Computed values

Calculations on an Au dopant on a Ru site in Ru₂Al₃ [#139] with RPBE on r2SCAN geometries (remark: not checked against measurements) yield a heat of solution of gold (references: bulk Au and bulk Ru) of 0.69 eV.
Calculations on an Au dopant on a Mo site in Mo₃Si (trimolybdenum silicide) [#223] (chemical-potential range limited by precipitation of the pure elements or by vacancies forming spontaneously, without other compounds as competing phases) with RPBE on r2SCAN geometries (remark: not checked against measurements) yield an Au impurity formation energy in the Mo-rich limit, referenced to bulk Au of 2.74 eV and an Au impurity formation energy in the Si-rich limit, referenced to bulk Au of 2.33 eV.
With RPBE on rescaled r2SCAN geometries, we obtain for the N–vacancy complex in Ta (tantalum) [#229] (N coordinated by 6 Ta, vacancy formation energy included, N from NH₃ releasing H₂) (remark: not checked against measurements) a heat of solution without zero-point correction of 1.22 eV and an energy of solution corrected for zero-point vibrations using r2SCAN frequencies of 0.81 eV.
With PBEsol on r2SCAN geometries, we obtain for a Ta dopant on a Nb site in NbC (niobium carbide) [#225] (remark: not checked against measurements; the ideal crystal is unstable in this method) a heat of solution of tantalum (references: bulk Ta and bulk Nb) of -0.13 eV.
Calculations on an extra Bi atom in amorphous Ta50N32O18 (relaxed from the largest voids, mean over sites) with r2SCAN meta-GGA (remark: not checked against measurements; a learned potential made the glass) yield a solution energy referenced to bulk Bi of 2.08 eV.
With optB86b-vdW on r2SCAN geometries, we obtain for a Zn dopant on a Ta site in TaN (tantalum nitride) [#189] (lowest-energy inequivalent site, rich limits bounded by the elemental phases or spontaneous vacancy formation, competing compounds not considered) (remark: not checked against measurements; may not be converged with the cell's size) a Zn impurity formation energy in the Ta-rich limit, referenced to bulk Zn of 3.03 eV and a Zn impurity formation energy in the N-rich limit, referenced to bulk Zn of 0.35 eV.
With RPBE on r2SCAN geometries, we obtain for an In dopant on an Au site in AuAl₂ (purple plague) [#225] (remark: not checked against measurements) a heat of solution of indium (references: bulk In and bulk Au) of 2.36 eV.
Calculations on one Y interstitial in hydrogenated amorphous silicon carbide, a-SiC:H, at 42% H (charge 0 e, most stable site in each amorphous cell, cell-averaged) with r2SCAN meta-GGA (remark: not checked against measurements; the glass is a bond-switching model; charge or spin leaves the guest in some cells) yield a solution energy referenced to bulk Y of 0.65 eV and a solution energy relative to a free Y atom of -3.46 eV.
Calculations on a Mo dopant on a Rh site in RhAl (rhodium aluminide) [#221] (chemical-potential range limited by precipitation of the pure elements or by vacancies forming spontaneously, without other compounds as competing phases) with r2SCAN meta-GGA (remark: not checked against measurements) yield a Mo impurity formation energy in the Rh-rich limit, referenced to bulk Mo of 2.05 eV and a Mo impurity formation energy in the Al-rich limit, referenced to bulk Mo of 0.26 eV.
With DD-PBE0 on r2SCAN geometries, we obtain for antimony interstitial in amorphous AlN (+2 charge state, Fermi level at the middle of the gap, averaged over supercells using the most stable site in each) (remark: not checked against measurements; a learned potential made the glass; the glass settled further in some cells) a solution energy relative to a free Sb atom of 0.56 eV.
Calculations on platinum interstitial in amorphous Si₃N₄ (charge 0 e, most stable site in each amorphous cell, cell-averaged) with PBEsol on r2SCAN geometries (remark: not checked against measurements; a learned potential made the glass; the guest binds to a flaw of the glass in some cells; the glass settled further in some cells) yield a solution energy referenced to bulk Pt of 1.30 eV and a solution energy relative to a free Pt atom of -5.11 eV.
With r2SCAN+rVV10 on r2SCAN geometries, we obtain for an Ca-atom interstitial in amorphous SiCN:H film material with hydrogen concentration of 21 at.% (charge 0 e, most stable site in each amorphous cell, cell-averaged) (remark: not checked against measurements; the glass is a bond-switching model; the guest binds to a flaw of the glass in some cells; the glass settled further in some cells) a solution energy referenced to bulk Ca of -3.61 eV and a solution energy relative to a free Ca atom of -5.84 eV.
Calculations on a Be dopant on a Mo site in MoN (molybdenum mononitride) [#62] (chemical-potential range limited by precipitation of the pure elements or by vacancies forming spontaneously, without other compounds as competing phases) with PBEsol on r2SCAN geometries (remark: not checked against measurements; the perfect host can distort, which makes this less sure) yield a Be impurity formation energy in the Mo-rich limit, referenced to bulk Be of 0.49 eV and a Be impurity formation energy in the N-rich limit, referenced to bulk Be of -0.58 eV.
Calculations on a Ge dopant on a Ni site in Ni₂Al₃ [#164] with RPBE on r2SCAN geometries (remark: not checked against measurements) yield a heat of solution of germanium (references: bulk Ge and bulk Ni) of 2.00 eV.
Calculations on an Ag dopant on a Pt site in PtAl₂ (platinum dialuminide) [#225] with PBEsol on r2SCAN geometries (remark: not checked against measurements) yield a heat of solution of silver (references: bulk Ag and bulk Pt) of 2.41 eV.
With r2SCAN on r2SCAN+rVV10 geometries, we obtain for one NH3 molecule in a-SiOₓ (x = 1.5, Si₄₄O₆₆ model) (lowest-energy site in one cell, centered 2.45 Å from the nearest atom of the pristine glass, shortest contact N–Si 2.10 Å) (remark: not checked against measurements; the glass is a bond-switching model) an energy of solution from the gas phase (negative if energetically favourable) of -0.45 eV.